Task: estimate the r²SCAN result for the (H_i + H_i) complex in tetragonal hafnium silicate (HfSiO4) (space group I41/amd, tetragonal) (charge 0, C2 symmetry, atom: the other of the defect's two H, with 1 H and 1 Hf as neighbours).
Answer: single-atom (Einstein) wavenumber (stiffest axis, with all other atoms held) 3186 cm-1, single-atom (Einstein) wavenumber (middle axis, with all other atoms held) 1014 cm-1 and single-atom (Einstein) wavenumber (softest axis, with all other atoms held) 828 cm-1

Q: What does r²SCAN+rVV10 give for a Cl atom (in a molecule with no bond to the surface; bonded to Si; accepting an H bond from O; one of 3 alike) of intact adsorbed Si(nPr)Cl3 on a-SiO2 (4.1 OH/nm²) (0.69 nm⁻² coverage) (remark: one small patch, and a learned potential made the glass; the surface is metastable, as it has a lower form)?
A: The bond length Cl-Si is 2.06 Å, the hydrogen-bond length from H to its acceptor (accepted from O) is 2.37 Å and the height above the adsorbate-free surface's top heavy atom is 1.3 Å.

Task: estimate the r²SCAN result for an O atom (bonded to 2 In and 2 Ga; 3.16 Å from the defect) at an O vacancy holding one H (charge -1; as H on metal; the missing O was bonded to 1 In, 1 Ga and 2 Zn; nearest metals Zn at 1.6 Å, Zn at 1.9 Å, Ga at 2.2 Å, In at 2.6 Å and Ga at 3.0 Å) in amorphous InGaZnO4 (cooled at 3 K/ps) (remark: not checked against measurements; a learned potential made the glass; metals trap two of the electrons, and in HSE06 such forms are almost never as stable as charge +1; without the cell's charged background, about 0.2 eV higher per unit of positive charge; with the core hole its sign may differ).
Answer: initial-state O 1s binding-energy shift (relative to its element's mean in the defect-free film) -0.04 eV and initial-state O 1s binding-energy shift (relative to the same atom without the defect) 0.23 eV

Q: What does PBE0-D3(BJ)//ωB97X-D3(BJ) give for the gas-phase dissociation SiHEt3 → SiEt3 + H (remark: not checked against measurements)?
A: The bond dissociation energy at 0 K is 3.79 eV.

Task: estimate the HSE06-D3(BJ)//r²SCAN+rVV10 result for the reaction MoO2Br2 → MoOBr2(H)* + O* (in which its Mo-O bond parts, with what it took from the surface in brackets) on Si(100)-(2×1), with one H on each dimer atom (1.18 nm² cell) (remark: not checked against measurements).
Answer: reaction energy (from the separated reactants to the adsorbed products) -1.88 eV

Q: What does r²SCAN give for a Li_Al center in B2 nickel monoaluminide (space group Pm-3m, cubic) (remark: not checked against measurements)?
A: The isotropic principal value of the elastic dipole (positive if it expands the crystal) is -1.8 eV.

Q: What does rev-vdW-DF2 give for the Ru(acetylacetonate)2 adsorbate on the Ru(10-15) slab (acac: acetylacetonate) (remark: this method missed its lab check)?
A: The formation energy (against Ru(s), CH4(g), H2O(g) and H2(g)) is 6.90 eV.

Task: estimate the GGA-PBEsol result for Ta-doped Σ13 (431)[-111] symmetric tilt grain boundary in bcc Mo (1 solute atom per 1.01 nm²) (remark: only its sign in r2SCAN was checked against measurements).
Answer: Rice-Wang change in the work of separation per solute atom (negative if embrittling) (solute left where the cleavage finds it) 0.20 eV

Q: What does r²SCAN with HSE06 band edges give for a W_i center in zinc-blende GeSi (space group F-43m, cubic) (best-case growth conditions for incorporation, μ_W = -0.93 eV with the elemental standard state as zero) (remark: a lower state may be missing; the defect may not keep this charge in a larger cell; an unsure finite-size correction; not checked against measurements)?
A: The formation energy with Fermi level at valence band top (charge +3) is 5.28 eV.

Task: estimate the HSE06 ΔSCF on r²SCAN+rVV10 geometries result for an O atom (bonded to C and Si; accepting an H bond from O) of intact adsorbed Si(nPr)(OMe)3 on hydroxylated monoclinic HfO2(-111), with 2.3 terminal OH and 2.3 bridging OH per nm² (coverage 0.76 per nm²) (remark: its lab check passed, but had no case like this).
Answer: core-level O 1s binding energy (from the vacuum level of the adsorbate-free surface, calibrated to one measured line) 537.20 eV and core-level O 1s binding-energy shift (relative to the substrate's own line) 2.00 eV

Q: What does rev-vdW-DF2 give for the reaction Ir(MeCp)(cod)* → Ir(cod)* + (MeCp)* on Ir(111) (cod: 1,5-cyclooctadiene) (remark: this method missed its lab check; the saddle is mainly another motion than the bond's breaking)?
A: The activation barrier from the adsorbed reactant is 0.92 eV and the energy of the transition state relative to the gas-phase reactant is -0.38 eV.

Q: What does scalar-relativistic r²SCAN give for the cobalt–selenium neutral-atom pair in isolation (lowest-lying electronic state obtained)?
A: The highest occupied orbital energy (2 Å apart) is -5.58 eV.

Task: estimate the r²SCAN result for F at a vacancy trap on the Si sublattice of hexagonal tantalum disilicide (TaSi2) (space group P6222, hexagonal) (F coordination: 1 Si + 1 Ta, incl. E_f of the Si vacancy, μ_F from F2(g), μ_Si from elemental Si) (remark: not checked against measurements).
Answer: solution energy (without zero-point energy) 0.09 eV and solution energy (with zero-point energy) 0.12 eV

Task: estimate the B2GP-PLYP-D3(BJ)//ωB97X-D3(BJ) result for the reaction C2HCl3(g) → CCl2(g) + CHCl(g) (parent molecule: trichloroethylene) (remark: not checked against measurements; a ground state's spin is unsure).
Answer: bond dissociation energy at 0 K 5.90 eV

Q: What does HSE06-D3(BJ)//r²SCAN+rVV10 with a ωB97M-V cluster correction give for the etch step (*Ge)GeCl3 + HCl(g) → *GeH + GeCl4(g) (HCl breaking the last Ge-Ge back bond; once the site has reacted with 2 HCl) on Cl-terminated Ge(111) with one Cl per top-layer Ge atom (cell area 1.25 nm²) (remark: not checked against measurements; includes the strain of a crowded layer; other bonds change too)?
A: The reaction energy (from the separated reactants to the separated products) is -1.41 eV, the reaction energy (from the separated reactants to the adsorbed products, before desorption) is -1.96 eV and the desorption energy of the gaseous product is 0.56 eV.

Task: estimate the GGA-PBEsol result for tetragonal (P42/nmc) Hf0.5Zr0.5O2 with Ti on 3.12% of the cation sites (stress-free, one quasi-random Zr16Hf15TiO64 cell) (remark: the same calculation in r2SCAN+rVV10 missed its lab check).
Answer: energy relative to the polar Pca21 phase 43.9 meV per formula unit